First-principles data

DFT-r2SCAN run on hexagonal La2O3 in P-3m1, Sb on La's site finished: Q_Bader(Sb), q = +2 = 2.97 e, Q_Bader(Sb), q = 0 = 1.89 e
r²SCAN+rVV10 run on adsorbate-free GaAs(110), reaction Sb (adatom) + As (top layer) → Sb (top layer) + As (adatom) (incorporation of an adatom), 1.35 nm² cell finished: Bader charge of the Sb atom (as an adatom) = 0.05 e, Bader charge of the Sb atom (in the top layer) = 0.04 e
r²SCAN+rVV10 run on 2H-tungsten diselenide, W-site Sb finished: Q_Bader(Sb), q = 0 = 1.09 e, Q_Bader(Sb), q = -1 = 1.09 e, Q_Bader(Sb), q = -2 = 1.05 e
DFT-r2SCAN run on rutile magnesium fluoride, Mg-site Sb finished: Q_Bader(Sb), q = -3 = -0.58 e
r²SCAN+rVV10 run on tetragonal tin monoxide, Sn-site Sb finished: Q_Bader(Sb), q = +1 = 1.83 e
r²SCAN+rVV10 run on orthorhombic GeAsSe in Pnna, No. 52, Se-site Sb finished: Q_Bader(Sb), q = +1 = 0.41 e, Q_Bader(Sb), q = 0 = 0.22 e, Q_Bader(Sb), q = -1 = 0.00 e
DFT-r2SCAN run on diamond (carbon), substitutional Sb impurity finished: Q_Bader(Sb), q = +1 = 2.08 e, Q_Bader(Sb), q = 0 = 2.03 e
DFT-r2SCAN run on anatase titanium dioxide in I4₁/amd, No. 141, Ti-site Sb finished: Q_Bader(Sb), q = +1 = 3.18 e